{"formula": "single S atom inserted into amorphous Ta₄N₅", "case": "in one cell, at the highest saddle of the easiest endless path, with nearby atoms N 1.96, Ta 2.40, Ta 2.46, Ta 2.47, Ta 2.76 Å away, without zero-point energy", "xc": "RPBE on rescaled r²SCAN geometries", "remark": "not checked against measurements; for H in metallic glasses such barriers are mostly above the measured ones; a learned potential made the glass", "E_a per atom for permeation from triplet S₂(g) [eV]": 2.62}